DFT results

## IrSn2 (space group Fm-3m), r2SCAN structure
LAK + Boltzmann transport with a constant relaxation time results
remark: the same calculation in r2SCAN missed its lab check on Hall coefficients for a constant mean free path
295 K ordinary Hall coeff. (low field, − for electrons, + for holes): 3.27 ×10⁻¹⁰ m³/C

## TaMoN (space group P4/nmm), r2SCAN structure
r2SCAN + Boltzmann transport with a constant relaxation time results
remark: this method missed its lab check on Hall coefficients for a constant mean free path; the lattice has imaginary phonons at 295 K in one or more functionals; so anisotropic that a polycrystal's value can lie far from the mean
ordinary low-field Hall coefficient RH for B ∥ a at 295 K (negative for electrons): -1.15 ×10⁻¹⁰ m³/C
RH (ordinary, B → 0, B ∥ c, T = 295 K, negative if electron-like): -1.23 ×10⁻¹⁰ m³/C
295 K ordinary Hall coeff. (low field, avg. over directions, − for electrons, + for holes): -1.18 ×10⁻¹⁰ m³/C

## Ca3Tl5 (space group Cmcm), r2SCAN structure, axes b < a < c
r2SCAN + Boltzmann transport with a constant relaxation time results
remark: this method missed its lab check on Hall coefficients for a constant mean free path; a component's sign depends on the scattering that is assumed
ordinary low-field Hall coefficient RH for B ∥ a at 295 K (negative for electrons): -4.78 ×10⁻¹⁰ m³/C
ordinary low-field Hall coefficient RH for B ∥ b at 295 K (negative for electrons): 3.28 ×10⁻¹⁰ m³/C
RH (ordinary, B → 0, B ∥ c, T = 295 K, negative if electron-like): -2.13 ×10⁻¹⁰ m³/C
295 K ordinary Hall coeff. (low field, avg. over directions, − for electrons, + for holes): -1.21 ×10⁻¹⁰ m³/C

## orthorhombic tungsten monoboride, r2SCAN structure, axes c < a < b
r2SCAN + Boltzmann transport with a constant mean free path results
remark: this method missed its lab check
ordinary low-field Hall coefficient RH for B ∥ a at 295 K (negative for electrons): -0.580 ×10⁻¹⁰ m³/C
ordinary low-field Hall coefficient RH for B ∥ b at 295 K (negative for electrons): -0.678 ×10⁻¹⁰ m³/C
RH (ordinary, B → 0, B ∥ c, T = 295 K, negative if electron-like): -1.28 ×10⁻¹⁰ m³/C
295 K ordinary Hall coeff. (low field, avg. over directions, − for electrons, + for holes): -0.846 ×10⁻¹⁰ m³/C

## NbO (space group Pm-3m), r2SCAN structure
r2SCAN + SOC + Boltzmann transport with a constant mean free path results
remark: the same calculation in r2SCAN missed its lab check; the mean Hall coefficient's sign depends on the scattering that is assumed
295 K ordinary Hall coeff. (low field, − for electrons, + for holes): -0.821 ×10⁻¹⁰ m³/C

## YAgSb2 (space group P4/nmm), r2SCAN structure
HSE06 + Boltzmann transport with a constant mean free path results
remark: the same calculation in r2SCAN missed its lab check; a component's sign depends on the scattering that is assumed; may not be converged; so anisotropic that a polycrystal's value can lie far from the mean
ordinary low-field Hall coefficient RH for B ∥ a at 295 K (negative for electrons): -7.41 ×10⁻¹⁰ m³/C
RH (ordinary, B → 0, B ∥ c, T = 295 K, negative if electron-like): 0.831 ×10⁻¹⁰ m³/C
295 K ordinary Hall coeff. (low field, avg. over directions, − for electrons, + for holes): -4.66 ×10⁻¹⁰ m³/C

## Ca3Au (space group Pnma), r2SCAN structure, axes c < a < b
PBEsol + Boltzmann transport with a constant mean free path results
remark: the same calculation in r2SCAN missed its lab check; a component's sign depends on the scattering that is assumed
ordinary low-field Hall coefficient RH for B ∥ a at 295 K (negative for electrons): 3.35 ×10⁻¹⁰ m³/C
ordinary low-field Hall coefficient RH for B ∥ b at 295 K (negative for electrons): 0.212 ×10⁻¹⁰ m³/C
RH (ordinary, B → 0, B ∥ c, T = 295 K, negative if electron-like): 0.887 ×10⁻¹⁰ m³/C
295 K ordinary Hall coeff. (low field, avg. over directions, − for electrons, + for holes): 1.48 ×10⁻¹⁰ m³/C

## KRh2As2 (space group I4/mmm), r2SCAN structure
PBEsol + Boltzmann transport with a constant relaxation time results
remark: the same calculation in r2SCAN missed its lab check on Hall coefficients for a constant mean free path; so anisotropic that a polycrystal's value can lie far from the mean
ordinary low-field Hall coefficient RH for B ∥ a at 295 K (negative for electrons): -2.52 ×10⁻¹⁰ m³/C
RH (ordinary, B → 0, B ∥ c, T = 295 K, negative if electron-like): -5.66 ×10⁻¹⁰ m³/C
295 K ordinary Hall coeff. (low field, avg. over directions, − for electrons, + for holes): -3.56 ×10⁻¹⁰ m³/C